## 4H-silicon carbide, O replacing C, Wyck. 2b, frac. coords. 1/3 2/3 0.44
r2SCAN with HSE06 band edges results
remark: further charges may be stable
number of unpaired spins in charge state +2: 0.00
number of unpaired spins in charge state +1: 1
number of unpaired spins in charge state 0: 0.00

## Rb$_2$UO$_2$Cl$_4$·2H$_2$O(001) surface [P$\bar{1}$], top layer H (out of ClH), then OH, Cl (out of ClH) and Rb, from the bulk band edges
hybrid DFT (HSE06) results
ionization potential: 8.6 eV

## tin monosulfide(021) surface [Cmcm], top layer S, then Sn, from the bulk band edges
hybrid DFT (HSE06) results
electron affinity: 4.3 eV
expt.: SnS (Pnma): electron affinity = 3.65 eV (single crystal, 300 K, XPS and IPES)

## HfBaN$_2$ [P4/nmm], vanadium replacing Hf
hybrid DFT (HSE06) results
trap level E$_t$ − E$_v$ (+1/0): 1.05 eV
trap depth E$_c$ − E$_t$ (+1/0): 1.24 eV

## LaS2 [Pnma], (100) surface, ending in S over LaS, from the bulk band edges
DFT (r2SCAN) results
electron affinity: 4.4 eV

## ZnHgMg$_2$Se$_4$ [I$\bar{4}$2m]
r2SCAN+rVV10 results
volume: 26 Å³ per atom

## MgSrP$_3$O$_2$N$_5$ [P2$_1$/c], missing Mg atom
r2SCAN with HSE06 band edges results
remark: further charges may be stable
trap level E$_t$ − E$_v$ (-1/-2): 1.55 eV
trap depth E$_c$ − E$_t$ (-1/-2): 4.06 eV

## modified spinel magnesium orthosilicate, missing Si atom
hybrid DFT (HSE06) results
remark: further charges may be stable
trap level E$_t$ − E$_v$ (+2/+1): 1.17 eV
trap depth E$_c$ − E$_t$ (+2/+1): 5.46 eV
trap level E$_t$ − E$_v$ (+1/0): 1.51 eV
trap depth E$_c$ − E$_t$ (+1/0): 5.12 eV
trap level E$_t$ − E$_v$ (0/-3): 3.11 eV
trap depth E$_c$ − E$_t$ (0/-3): 3.52 eV

## dolomite-type barium titanium borate, Si replacing B
hybrid DFT (HSE06) results
remark: further charges may be stable; The perfect crystal gains by a distortion that a defect or a carrier set off in another calculation, so it is probably unstable at 0 K, and these numbers are for the undistorted form
trap level E$_t$ − E$_v$ (+1/0): 3.49 eV
trap depth E$_c$ − E$_t$ (+1/0): 0.74 eV

## PtSnF6 [C2/m]
r2SCAN+rVV10 results
monolayer thickness excluding van der Waals radii: 3.00 Å
stacking period per layer in the parent crystal: 4.21 Å
nearest atom-pair distance across the interlayer gap: 2.76 Å

## monoclinic zinc diarsenide(110) surface, top layer 2 Zn, then As
DFT (r2SCAN) results
shift of the outer Zn atoms toward the vacuum, relative to the slab midplane: -0.49 Å

## WScN$_3$ [P2$_1$/m], W interstitial
hybrid DFT (HSE06) results
remark: further charges may be stable
trap level E$_t$ − E$_v$ (+5/+4): 0.40 eV
trap depth E$_c$ − E$_t$ (+5/+4): 2.18 eV
trap level E$_t$ − E$_v$ (+4/+3): 1.48 eV
trap depth E$_c$ − E$_t$ (+4/+3): 1.10 eV
trap level E$_t$ − E$_v$ (+3/+2): 1.55 eV
trap depth E$_c$ − E$_t$ (+3/+2): 1.04 eV

## Dy₃CuGeSe₇ [#173], dysprosium-on-germanium antisite, at the allowed chemical potentials that minimize its formation energy
r2SCAN with HSE06 band edges results
formation energy at the VBM for charge state 0: 3.10 eV
formation energy at the VBM for charge state -1: 3.14 eV

## Mg$_2$SeO$_3$F$_2$ [Pnma], S replacing F
r2SCAN with HSE06 band edges results
number of unpaired spins in charge state +3: 0.00
number of unpaired spins in charge state +2: 1
number of unpaired spins in charge state +1: 0.00
number of unpaired spins in charge state 0: 1
number of unpaired spins in charge state -1: 0.00

## lead dioxide(100) surface [Pnma], top layer O, then O and Pb
DFT (r2SCAN) results
E$_{vac}$ − E$_F$: 7.2 eV

## TbAg2In [Fm-3m], (100) surface, ending in half a plane of Ag over TbIn
DFT (r2SCAN) results
shift of the outer Ag atoms toward the vacuum, relative to the slab midplane: -0.22 Å